Ti diffusing by the vacancy mechanism in cubic RuAl (Pm3̄m, no. 221) (replacing aluminum, paired with a vacancy on the Al sublattice, rich limits from elemental solids or vacancy formation energy falling to zero, secondary compounds ignored) was studied in r2SCAN meta-GGA (remark: this method missed its lab check; the vacancy wasn't relaxed in its final electronic state; diffusion in real samples may be far faster), where its activation energy of diffusion with equilibrium vacancies (Ru-rich) equals 5.88 eV and its activation energy of diffusion with equilibrium vacancies (Al-rich) equals 7.30 eV.
Within rev-vdW-DF2, the decomposition of surface-bound SiH₃F to surface-bound SiH₃ and fluorine adatom on Mo(111) (remark: not checked against measurements) is found to have a reaction energy (each species adsorbed separately) of -1.49 eV.
Within r2SCAN meta-GGA, an Ag dopant on a Sc site in L12 Al₃Sc (remark: not checked against measurements) is found to have a relaxation volume of 0.3 Å³, a slope of the formation energy with tensile biaxial strain in the (001) plane of -3 meV/% and a slope of the formation energy with tensile strain under uniaxial stress along [100] of -1 meV/%.
an O vacancy in a stack of monoclinic HfO2(010) between TiN(001) electrodes (9.5 Å from the electrode's outer plane at interface 1, in the monoclinic HfO2, at a site bonded to 4 Hf, 9.4×10¹³ per cm²) was studied in HSE06 hybrid DFT (remark: one site in one model), where its charge state at the electrode's Fermi level equals 0.00 e, its number of Bader electrons that the electrode gains from the defect equals 0.01 and its shortest distance across the vacancy, Hf-Hf equals 3.36 Å.